Task: estimate the DFT (PBE) result for CrN (chromium(III) nitride) [#186] (no spin).
Answer: theoretical band gap 0.00 eV

Task: estimate the HSE06 hybrid DFT result for Rb₂AgIrBr₆ [#166].
Answer: theoretical band gap 2.34 eV

Task: estimate the HSE06 hybrid DFT result for AuCN [P6mm].
Answer: theoretical band gap 1.53 eV

Task: estimate the HSE06 hybrid DFT result for Sr₂Lu₂O₅ [#63].
Answer: theoretical band gap 4.89 eV

Q: What does r²SCAN+rVV10 give for TlAl3Te5 [P21/m]?
A: The theoretical band gap is 0.48 eV.

Q: What does r²SCAN+U+rVV10 give for WF5 [C2/c]?
A: The theoretical band gap is 1.74 eV.

Q: What does r2SCAN meta-GGA give for Na₂ZnSn₅ [#5]?
A: The theoretical band gap is 0.00 eV.

Q: What does HSE06 hybrid DFT give for Tl2AgScI6 [Fm-3m]?
A: The theoretical band gap is 3.06 eV.